Cu6BSn2 in Fm-3m by hybrid DFT (HSE06) -> volume per atom 14.0 Å³/atom
tetragonal Cu2Pd2Zn in I4/mmm by optB88-vdW -> formation energy -0.29 eV per atom
tetragonal C2Co4CuFeSc2 in I4/mmm, at p = 8 GPa by DFT (r2SCAN) -> calculated energy gap 0.00 eV
NaSr2Nb3O10 in P4/mmm by DFT (r2SCAN) (remark: without LO-TO splitting) -> top zone-centre optical mode 944 cm-1
cubic AsFeNb in F-43m by DFT (r2SCAN) -> lowest zone-center optical phonon frequency (negative if imaginary) 231.3 cm-1, average κL at 300 K 40.19 W m-1 K-1, lattice thermal conductivity (κxx + κyy + κzz)/3 at 300 K with one isotope per element 40.41 W m-1 K-1
tetragonal Co2NiPt in I4/mmm by DFT-PBEsol -> lowest zone-center optical phonon frequency (negative if imaginary) 161.7 cm-1
hexagonal Ag2Ti in P6/mmm by EAM (force field) (remark: without LO-TO splitting) -> top zone-centre optical mode 178 cm-1
orthorhombic AlInN4Sc2 in Cmmm by MS2 -> calculated minimum direct band gap 1.323 eV
cubic ordered In0.875Al0.125P in F-43m, at the lattice parameters of In7AlAs8 by M06-HF -> calculated minimum direct band gap 5.264 eV
Hg2Zn2TeS3 in Cm by optPBE-vdW -> calculated energy gap 0.00 eV
tetragonal AuMnNi in I4mm by SCAN (remark: not the ground state; doubtful: it includes the strain energy of another functional's geometry) -> formation energy -0.22 eV per atom
tetragonal P2Sn2TiZr in P4mm by PBEsol+DMFT -> maximum dynamically screened moment of a d shell in the paramagnetic state 0.104 μ_B, largest instantaneous d-shell moment m_inst 1.600 μ_B, quasiparticle mass enhancement factor m*/mb 1.059
rhombohedral CaIO6RbSr in R3 by DFT (r2SCAN) -> me* 0.59 m₀
tetragonal Ba2NPSr in P4/mmm by PET-MAD-S 1.6+D3(BJ) (machine-learned potential) -> arithmetic mean of the Voigt and Reuss shear moduli 31.02 GPa, modulus of elasticity (Hill average) 77.18 GPa, C11 107.2 GPa, C12 17.08 GPa, C13 22.05 GPa, C33 115.8 GPa
LuSb2O4Cl in P4/mmm, +1.6% biaxial strain in the (100) plane by DFT-PBEsol -> static dielectric constant ε0 39.9
cubic ordered VW0.5Mo0.5 in Fm-3m by HSEsol -> calculated energy gap 0.00 eV
AgMg2Ga in R3m by DFT (LDA) -> volume per atom 18.3 Å³/atom
trigonal HfMoZr in P3m1 by DFT (r2SCAN) -> calculated energy gap 0.00 eV
MgPd5Se in P4/mmm by hybrid DFT (HSE06) (remark: doubtful: it includes the strain energy of another functional's geometry) -> formation energy -0.59 eV per atom
RbKAlF5 in Pmmm, +3% shear strain between [010] and [100] by DD-RSH-CAM+SOC -> calculated energy gap 13.47 eV
LaSc2Br3At6 in Cm by HSE06+D3(BJ) -> calculated minimum direct band gap 1.918 eV
tetragonal NbO6Pb2Ti in P4/mmm, +1% (001) biaxial strain by DFT-PBEsol -> calculated energy gap 0.00 eV
2H delafossite AgAlO2 by hybrid DFT (HSE06) -> calculated minimum direct band gap 4.134 eV
BeZnSeTe in P3m1 by DFT-PBEsol (remark: doubtful: the differences between the cells may be largely numerical noise or rounding) -> lowest zone-center optical phonon frequency (negative if imaginary) 59.85 cm-1
In5AlN4As2 in P3m1 by DFT-PBEsol -> volume per atom 18.3 Å³/atom
monoclinic HfPtRuSb2Ti in Cc by DFT-PBEsol -> polycrystalline longitudinal elastic wave velocity vl 4.755 km s⁻¹, S-wave velocity of the polycrystalline material 2.444 km s⁻¹, θD^el 301.0 K
RbBeP in P-6m2 by mTASK -> me* 0.47 m₀
tetragonal AuBa2Sb in P4/mmm by PET-OMat-S (machine-learned potential) -> arithmetic mean of the Voigt and Reuss shear moduli 14.00 GPa, modulus of elasticity (Hill average) 36.28 GPa, C11 47.92 GPa, C12 18.08 GPa, C13 23.41 GPa, C33 40.12 GPa
tetragonal AsTa in I4_1md, +1.5% shear, axes [001] and [110] by DFT (r2SCAN) -> calculated energy gap 0.00 eV
orthorhombic Al2CuIrMo2 in F222 by DFT-PBEsol -> electronic density of states near the Fermi level (within about 0.2 eV) 0.440 states/eV per atom, arithmetic mean of the Voigt and Reuss shear moduli 60.24 GPa, modulus of elasticity (Hill average) 164.9 GPa, direction-averaged Drude plasma frequency 3.642 eV, product of resistivity and electron mean free path, averaged over directions 16.82 10⁻¹⁶ Ω m², Poisson's ratio νH in the Hill approximation 0.368
tetragonal CrNNi2Pt in P4/mmm by hybrid DFT (HSE06) -> electronic density of states near the Fermi level (within about 0.4 eV) 0.347 states/eV per atom, spin polarisation in the vicinity of the Fermi level -0.33 %, maximum local spin moment 2.617 μ_B
tetragonal Br2Cl4Cs2S in I4/mmm by hybrid DFT (HSE06) -> θD^el 128.9 K